pristine ruthenium (0001) substrate, O atom (bonded to C, and to 2 Ru of the surface) of intact adsorbed benzaldehyde, surface coverage 0.99 nm⁻² by r2SCAN+rVV10 → bonded O–C distance 1.36 Å, minimum adsorbate–substrate bond length d(O–Ru) 2.19 Å, max. O-Ru bond length (adsorbate-substrate) 2.40 Å, height along the surface normal, measured from the adsorbate-free slab's topmost heavy atom 1.9 Å
displacement of 2 H2O from [Zn(H2O)6]²⁺(aq) by C2H8N2(aq) to form [Zn(C2H8N2)(H2O)4]²⁺(aq), ligand, in any protonation state: ethylenediamine by ωB97M-V/SMD//B3LYP-D4 with 12 explicit outer waters plus a DLPNO-CCSD(T) correction found without them (remark: the same calculation in ωB97M-V/SMD missed its lab check; the method's mean absolute error on like measurements is 2.3 log units; a structure keeps a stray imaginary mode) → decadic logarithm of the complexation constant at 25 °C 11.3
monoclinic HfZrO4 [Pc], cobalt atom occupying a hafnium lattice site (Co_{Hf}), spin-polarized, total moment 3 μB at charge state -2 and 2 μB at charge state -3 by r2SCAN (remark: the host itself traps this carrier about as well; this method missed its lab check) → E(-3/-2) - E_VBM 4.25 eV, E_CBM - E(-3/-2) 0.22 eV
otherwise Cl-passivated Si(001)-2×1 surface, reaction SiCl2(g) → SiCl2* (addition to dangling bonds; the Si atom bridges the two sites) at the two atoms of one dimer (bare Ge and bare Ge), surface supercell of 2.36 nm² by r2SCAN+rVV10 (remark: not checked against measurements; one of the step's bonds has already formed) → adsorption energy prior to reaction, negative for binding -1.45 eV
gas-phase reaction BiH2(NCO) → BiH + HNCO by r2SCAN-D4//PBE0-D3(BJ) (remark: not checked against measurements; spin-orbit coupling is treated only roughly) → reaction enthalpy ΔHr at T = 298 K 18.7 kJ mol⁻¹
an N dangling bond (backed by three Ga) near the interface of Si3N4 on the polar faces of GaN, 0.9 Å into the GaN from interface 2, the N face, (000-1), of GaN against Si3N4, total charge 0, reaction: N• + H2 → N-H + H by LC-ωPBE (remark: one path at one site in one model; the released atom ends up bonded, not free; an end point may not be fully relaxed; the path dips below its end; not checked against measurements) → energy of the final state relative to the initial state -0.58 eV
monoclinic ZrO2 [P21/c], arsenic atom occupying an oxygen lattice site (As_{O}), Wyckoff 4e, neighbour shell 3 × Zr + 1 × O, d_avg = 2.21 Å by HSE06 (remark: a further charge may be stable; not checked against measurements) → most positive stable charge 5 e, lowest charge state that is stable -1 e
hydroxylated monoclinic HfO2(-111), with 2.3 terminal OH and 2.3 bridging OH per nm², surface O atom (bonded to 2 H and Hf; donating an H bond to O; 0.1 Å above the adsorbate-free surface's top heavy atom) beside reacted HCl (split into Cl (on Hf) and H (on O)), coverage 0.76 per nm² by PBEsol ΔSCF on r2SCAN+rVV10 geometries (remark: its lab check passed, but had no case like this; other products may be lower) → EB(O 1s) (adsorbate-free surface E_vac = 0, calibrated to one experimental line) 538.64 eV, O 1s chemical shift referenced to the substrate's own O 1s line 3.30 eV
ZnO (P63mc) with Y on 2.78% of the Zn sites (1.2×10²¹ cm⁻³), periodic array of neutral dopants, at the undoped r2SCAN lattice, no spin-orbit coupling by HSE06 on r2SCAN geometries (remark: not checked against measurements) → root-mean-square matrix element for electron scattering by dopants, multiplied by the cell volume, at wavevector transfer 0.60 Å⁻¹ and 1.05 eV from the band edge 35 eV Å³
a-InGaZnO4 cooled at a rate of 3 × 10¹² K/s, O atom (bonded to 1 In, 2 Ga and 1 Zn at 1.87 to 2.30 Å), pristine structure from quench run 2 by LAK on r2SCAN geometries (remark: such values missed their lab check; a learned potential made the glass) → oxygen-17 quadrupolar coupling C_Q -3.68 MHz
clean (110)-oriented RuAl surface, C atom (in C4H9S; bonded to 3 H and C) of reacted BuSH (split into C4H9S (on Ru) and H (on Ru)), surface coverage 1.00 nm⁻² by r2SCAN on r2SCAN+rVV10 geometries (remark: other products may be lower) → Bader charge on C in the ground state 0.01 e, final-state Bader charge of C, including the core-hole charge -1.11 e, Bader electrons gained by the adsorbate upon core-hole creation (overestimates the charge transfer) 0.39
otherwise H-covered Si(001)-2×1, band of the symmetric Ge-H stretch of GeH3 bonded to Si (one mode per cell) at the reacting site after the step Ge2H6(g) → GeH3* + GeH3* (at neighbouring atoms of two dimers in one row (bare Si and bare Ge)), 2.4 nm² cell by PBEsol (remark: the product may have lower forms) → mean bond distance of the stretching bonds 1.537 Å
aqueous acid attack by H3O⁺ on cluster-modeled SiO2 (SiF3-OSi(OSiH3)3) with hydrolytic Si-O bond rupture, 3 added explicit waters, c(etchant) = 1 mol/L, along the associative path by ωB97M-V/SMD//B3LYP-D4 (remark: this method missed its lab check; probably too high, as the hydronium must stay beside the bond) → Gibbs free energy change at 25 °C on going from the separated reactants to transition state 4 (breaking of the Si-O bond) 64.0 kJ mol⁻¹, product-complex free energy at 25 °C, referenced to the free reactants 53.6 kJ mol⁻¹
amorphous Si3N4 surface with 4.3 NH2 nm⁻² and 4.3 NH nm⁻², reaction [C2F3O2]* + Ru(EtCp)2 → EtCp* + [C2F3O2]Ru(EtCp) (Ru(EtCp)2 = bis(ethylcyclopentadienyl)ruthenium) at a full inhibitor layer of CF3COOH (bound by CF3COOH + NH2* → C2O2F3* + NH3; 3.4 per nm²), A = 1.16 nm², P = 10 Pa by transition-state theory on HSE06-D3(BJ)//r2SCAN+rVV10 (remark: not checked against measurements; a structure isn't fully relaxed; from a constrained structure, not a true saddle; its edge-sharing tetrahedra may be unusually reactive; one patch of a glass that a learned potential made; other bonds change too; the final products' energy is unknown; the slab has a lower form; with estimated vibrations) → log10(net TOF / s⁻¹) at 150 °C, without competing reactions -71.5, log10(net TOF / s⁻¹) at 250 °C, without competing reactions -58.1, log10(net TOF / s⁻¹) at 350 °C, without competing reactions -49.0
F at the Ir(111)‖3C-SiC(111) coincidence interface, SiC being Si-terminated, one solute atom per 0.77 nm², with SiC strained 1.9% and 1.9% to fit a 4:3 surface-cell match at 30° rotation by RPBE (remark: the same calculation in r2SCAN missed its lab check; an idealized interface, with no sites tried inside the SiC; the conductor would break within itself first) → solute-induced change in the work of separation per solute atom in the Rice-Wang model, solute on the Ir side after fracture (negative = embrittling) -1.87 eV
4H-SiC [P63mc], silver atom occupying a silicon lattice site (Ag_{Si}), at a hexagonal (h) Si lattice site, total spin moment 2 μB in the +1 charge state and 3 μB in the 0 charge state by HISS (remark: such values missed their lab check) → reorganisation energy λ for q = +1, starting at the q = 0 equilibrium geometry 0.23 eV, S (q = +1, from the q = 0 geometry) 3.5, 1D effective phonon energy ħΩ, charge +1, +1/0 CCD 50 meV, reorganisation energy λ for q = 0, starting at the q = +1 equilibrium geometry 0.24 eV, S (q = 0, from the q = +1 geometry) 3.5, 1D effective phonon energy ħΩ, charge 0, +1/0 CCD 52 meV
InP(110) surface without adsorbates, reaction HfCl4 → HfCl3* + Cl* (dissociative adsorption), surface supercell of 1.47 nm² by transition-state theory on r2SCAN+rVV10 (remark: this method missed its lab check on barriers) → common logarithm of the rate constant in s⁻¹ for the adsorbed reactant to cross the barrier at 100 °C 6.0, common logarithm of the rate constant in s⁻¹ for the adsorbed reactant to cross the barrier at 200 °C 7.4, common logarithm of the rate constant in s⁻¹ for the adsorbed reactant to cross the barrier at 300 °C 8.3, common logarithm of the rate constant in s⁻¹ for the adsorbed reactant to cross the barrier at 400 °C 9.0
wurtzite GaN, phosphorus atom occupying a nitrogen lattice site (P_{N}), N_defect = 1E+20 cm-3, zero defect charge by r2SCAN + T-matrix and Boltzmann transport (remark: this method missed its lab check) → average phonon-defect scattering rate at 1 THz due to force-constant changes only 0.020 ns⁻¹, average phonon-defect scattering rate at 1.5 THz due to force-constant changes only 0.11 ns⁻¹, average phonon-defect scattering rate at 2 THz due to force-constant changes only 0.42 ns⁻¹, average phonon-defect scattering rate at 3 THz due to force-constant changes only 3.8 ns⁻¹, average phonon-defect scattering rate at 4 THz due to force-constant changes only 40 ns⁻¹, average phonon-defect scattering rate at 6 THz due to force-constant changes only 37 ns⁻¹
amorphous phase of In-Ga-Zn-O with 2:1:1 cation stoichiometry, Ga atom (bonded to 4 O at 1.83 to 1.89 Å), pristine structure from quench run 5 by r2SCAN (remark: such values missed their lab check; a learned potential made the glass) → NQCC C_Q for Ga-71 -16.7 MHz, quadrupolar asymmetry 0.60
reaction Mo(N(CH3)2)* → Mo(CH3NCH2)* + H* on Si-terminated Mo5Si3(110) by harmonic transition-state theory on optB88-vdW//rev-vdW-DF2 (remark: the same calculation in rev-vdW-DF2 missed its lab check on barriers; the barrier may be too low, as DFT didn't follow the whole path) → log10(kf/s⁻¹) at 200 °C 5.0, log10(kf/s⁻¹) at 300 °C 6.4, log10(kf/s⁻¹) at 400 °C 7.3, log10 of the reverse rate constant in s⁻¹ at 300 °C, per site at unit coverages 8.4
Ti(OEt)4 adsorbed on bare C54-TiSi2(001), molecular adsorption, coverage 0.64 nm⁻² by r2SCAN+rVV10 (remark: the thin slab distorts; the surface is metastable, as it has a lower form) → Q_Bader(adsorbate), net -0.56 e, adsorbate-induced work function change -0.49 eV
clean (110)-oriented NiAl surface, C atom (bonded to 2 H and O, and to Ni of the surface) of intact adsorbed HCHO, surface coverage 1.08 nm⁻² by PBEsol ΔSCF on r2SCAN+rVV10 geometries (remark: not checked against measurements) → vacuum-referenced C 1s BE shift (adsorbate-free substrate's work function added) from the gas-phase HCHO value for C with bonds to 2 H and O -5.25 eV
α-quartz SiO2 [P3221], Y on Si's site, net spin 2 μB at charge +1 and 1 μB at charge 0 by r2SCAN (remark: it has rearranged away from the named sites; the same atoms are lower as another defect; such energies were too low in their lab check) → vertical optical emission energy, conduction band to defect, charge +1 before capture 5.16 eV, E_opt (vertical), hole photoionization to the valence band from charge +1 1.44 eV
bare Mo(110) versus bare amorphous Al2O3, initial uptake of MoF6 with no inhibitor, precursor at 10 Pa by transition-state theory on optB88-vdW//r2SCAN+rVV10 (no better than guessing on published processes) (remark: r2SCAN+rVV10 missed its lab check on sticking probabilities; first steps on ideal surfaces, not a film's selectivity; one patch of a glass that a learned potential made; this approach missed its lab check on selectivity; uptake on Mo(110) may be too high; uptake on bare Al2O3 may be too high) → log10 of the uptake rate on Mo(110) over that on bare Al2O3 (250 °C) 0.0, log10 of the uptake rate on Mo(110) over that on bare Al2O3 (400 °C) 0.0, log10 of the uptake rate on Mo(110) over that on bare Al2O3 (550 °C) 0.0
amorphous phase of In-Ga-Zn-O with 1:1:2 cation stoichiometry, Ga atom (neighbours O at 1.82, 1.83, 1.84 and 1.85 Å; nearest metal Ga at 2.99 Å; 3.81 Å from the defect) at interstitial H (charge +1; as a hydroxyl; nearest metals Zn at 2.3 Å, Zn at 2.6 Å, Zn at 2.6 Å, In at 2.7 Å and In at 2.8 Å) by r2SCAN (remark: not checked against measurements; a learned potential made the glass; without the cell's charged background, about 0.2 eV higher per unit of positive charge; with the core hole its sign may differ) → initial-state Ga 1s core-level shift (CLS) from the mean Ga binding energy in the defect-free film -0.37 eV, Ga 1s binding energy shift in the initial-state approximation, relative to the same atom without the defect -0.29 eV
surface reaction CH3CH2CH2CH2_ads → CH3CH2CH2CH_ads + H_ads on TiN(100), N/Ti termination by optB88-vdW//rev-vdW-DF2 (remark: not checked against measurements) → ΔE of reaction with adsorbates at infinite separation 1.42 eV
single gas-phase pair of neutral Ga and I atoms, lowest state found, V(r)/(Z_1Z_2e²/4πε_0r) by scalar-relativistic r2SCAN (remark: not checked against measurements) → screening function at an interatomic distance of 0.3 Å 0.125, screening function at an interatomic distance of 0.35 Å 0.0982, screening function at an interatomic distance of 0.4 Å 0.0792, screening function at an interatomic distance of 0.45 Å 0.0628, screening function at an interatomic distance of 0.5 Å 0.0500, screening function at an interatomic distance of 0.6 Å 0.0334
amorphous phase of In-Ga-Zn-O with 5:1:3 cation stoichiometry, O atom (of a hydroxyl; neighbours Zn at 2.01 Å (which has 4 O), In at 2.17 Å (5 O), In at 2.30 Å (6 O); H at 1.002 Å; 1.0 Å from the defect) at interstitial H (charge +1; as a hydroxyl; nearest metals Zn at 2.2 Å, Ga at 2.5 Å, In at 2.7 Å, In at 2.7 Å and In at 2.7 Å) by HSE06 ΔSCF on r2SCAN geometries (remark: a learned potential made the glass; the structure isn't a minimum in HSE06; without the cell's charged background, about 0.2 eV higher per unit of positive charge) → O 1s core-level binding energy shift relative to the O average in the defect-free film 1.48 eV
Al3Sc (L12, Cu3Au structure type), Σ5 (210)[001] symmetric tilt GB, Ru on Sc site, area per solute atom of 1.12 nm² by PBEsol (remark: not checked against measurements) → lowest segregation energy, referenced to a substitutional site in bulk Al3Sc (negative values favour segregation) -0.68 eV
gaseous La(SH), name: (sulfanyl)lanthanum by ωB97M-V without VV10//ωB97X-D3(BJ) (remark: not checked against measurements; spin-contaminated) → isotropic static electronic polarizability 29.4 Å^3
reaction Ru(Me-amd)* + H* → Ru* + HMe-amd* on Ru/Si-terminated CsCl-type RuSi(110), HMe-amd: N,N'-dimethylacetamidine, Me-amd: N,N'-dimethylacetamidinate by rev-vdW-DF2 (remark: this method missed its lab check; only an estimate, as no saddle converged) → activation barrier from reactants adsorbed at infinite separation 1.15 eV
single Sn adatom supported on a MoS2 monolayer sheet by PBEsol (remark: the same calculation in r2SCAN+rVV10 missed its lab check on metal adatoms; functionals disagree on its spin) → energy of adsorption from the free atom (negative for stable adsorption) -1.210 eV